crystal, case, functional, result
gaseous OsBr3⁻, "quintet, anion of: osmium tribromide", ωB97X-D3(BJ), zero-point energy 0.048 eV
gaseous Sc(OH)2⁻, "singlet, anion of: dihydroxoscandium", ωB97X-D3(BJ), zero-point energy 0.633 eV; lowest harmonic wavenumber 97 cm-1; highest harmonic wavenumber 4029 cm-1